{"formula": "KCdFBrCl", "sg": "Pm, No. 6", "xc": "DFT-HSE06", "mixing enthalpy with respect to P21/m KCdFCl2 and P21/m KCdFBr2 [meV/atom]": 2.120}